DFT results

SrYMnFeO6 (R3) | classical Monte Carlo in a field (on HSE06's couplings and r2SCAN+U's moments) | peak magnitude of ΔSM per unit volume for μ₀ΔH = 5 T: 35 mJ/(cm³ K) | maximum magnetocaloric entropy change per unit mass at 5 T: 6.1 J/(kg K)